Q: What does PET-OMat-S (machine-learned potential) give for Cs2MoI3Br3 (P-3m1) (+2% biaxial strain in the (0001) plane)?
A: The strain energy per atom is 2.226 meV atom⁻¹ and the direction-averaged in-plane stress σip (positive for tension) is 0.393 GPa.

Q: What does PET-OMat-S (machine-learned potential) give for PdAuAg2Sn6 (P2) (-0.8% uniaxial strain along [100]) (remark: doubtful: it relaxed to a cell whose proportions differ from the given one's by over 8%)?
A: The strain energy per atom is 0.116 meV atom⁻¹ and the applied uniaxial stress (σ > 0 for tension) is -0.176 GPa.

Task: estimate the EAM (force field) result for Ta4Au (Fmmm) (+1.6% biaxial strain in the (001) plane) (remark: doubtful: it relaxed to a cell whose proportions differ from the given one's by over 8%).
Answer: strain energy per atom 7.206 meV atom⁻¹ and direction-averaged in-plane stress σip (positive for tension) 3.864 GPa

Q: What does DFT-PBEsol give for Pt3Ir2Co5 (P3m1) (+0.75% biaxial strain in the (0001) plane) (remark: doubtful)?
A: The strain energy per atom is 2.071 meV atom⁻¹.

Task: estimate the DFT-PBEsol result for Ga4AlInN6 (R3) (+1% biaxial strain in the (11-20) plane).
Answer: strain energy per atom 2.478 meV atom⁻¹ and direction-averaged in-plane stress σip (positive for tension) 3.458 GPa

Q: What does DFT-r2SCAN give for Y4N2STe2 (C2/m) (+1.6% uniaxial strain along [001])?
A: The strain energy per atom is 0.904 meV atom⁻¹ and the applied uniaxial stress (σ > 0 for tension) is 0.808 GPa.

Task: estimate the DFT-PBEsol result for Ag3Sn (P6_3/mmc) (-1.6% biaxial strain in the (10-10) plane).
Answer: strain energy per atom 3.594 meV atom⁻¹ and direction-averaged in-plane stress σip (positive for tension) -2.125 GPa

Task: estimate the HSE06+D3(BJ) result for Sn4Ta4TeSe3 (I4mm) (-2% biaxial strain in the (001) plane) (remark: doubtful).
Answer: strain energy per atom 4.816 meV atom⁻¹

Task: estimate the CHGNet 0.3.0+D3(BJ) (machine-learned potential) result for Cd4S3Se (Pm) (+3% shear strain between [100] and [001]).
Answer: strain energy per atom 0.421 meV atom⁻¹ and tangential stress 0.162 GPa

Task: estimate the DFT-PBEsol result for Au (Fm-3m) (-1.5% biaxial strain in the (111) plane) (remark: doubtful).
Answer: strain energy per atom 3.872 meV atom⁻¹

Q: What does SevenNet-0 (machine-learned potential) give for Ti4O5 (I4/m) (+1% biaxial strain in the (001) plane)?
A: The strain energy per atom is 1.709 meV atom⁻¹ and the direction-averaged in-plane stress σip (positive for tension) is 2.650 GPa.

Q: What does PET-MAD-S 1.6 (machine-learned potential) give for Ba2BiSbO6 (R-3) (-1% biaxial strain in the (0001) plane)?
A: The strain energy per atom is 2.122 meV atom⁻¹ and the direction-averaged in-plane stress σip (positive for tension) is -2.154 GPa.

Q: What does vdW-DF2 give for wurtzite-stannite Cu2ZnGeSe4 (+1.6% biaxial strain in the (100) plane, other dimensions held)?
A: The strain energy per atom is 4.092 meV atom⁻¹ and the direction-averaged in-plane stress σip (positive for tension) is 1.615 GPa.

Task: estimate the DFT-r2SCAN result for rutile SnO2 (P4_2/mnm) (+0.8% uniaxial strain along [110]).
Answer: strain energy per atom 0.856 meV atom⁻¹ and applied uniaxial stress (σ > 0 for tension) 2.820 GPa

Q: What does GAM give for 3R-AgInO2 (-3% biaxial strain in the (11-20) plane)?
A: The strain energy per atom is 20.75 meV atom⁻¹ and the direction-averaged in-plane stress σip (positive for tension) is -6.990 GPa.

Q: What does r2SCAN+D3(BJ)-ATM give for Y3ScO6 (R3) (+1.6% uniaxial strain along [0001])?
A: The strain energy per atom is 1.593 meV atom⁻¹ and the applied uniaxial stress (σ > 0 for tension) is 2.351 GPa.